formula & case & method & remark & quadrupole coupling C_Q of ¹⁷O [MHz] & field-gradient asymmetry η \\
\hline
amorphous InGaZnO4 of low density (4.75 g/cm³) & O atom (bonded to 1 Ga and 2 Zn; 3.96 Å from the defect) at an O vacancy with one H 4.1 Å away (charge +1; as H on metal; the missing O was bonded to 2 Ga and 1 Zn; the metals nearest to the vacant site are Zn at 2.0 Å, Ga at 2.5 Å, Ga at 3.3 Å, In at 3.6 Å and In at 3.7 Å) & r2SCAN & such values missed their lab check; a learned potential made the glass; includes a lasting rearrangement of the glass & 4.92 & 0.83 \\